Calculated properties

* polar orthorhombic (Pca21) ZrO2 with Sc on 6.25% of the cation sites and W on 3.12% of the cation sites, stress-free, one quasi-random Zr29Sc2WO64 cell, uniform polarization reversal with oxygen crossing the cation planes, through Pbcm: r2SCAN (remark: not checked against measurements) polarization reversal barrier 142.7 meV per formula unit, energy of the polarization-reversed state with respect to the starting state, for a fixed dopant arrangement 1.8 meV per formula unit, Ps = ΔP/2 along the c axis 69.2 μC/cm2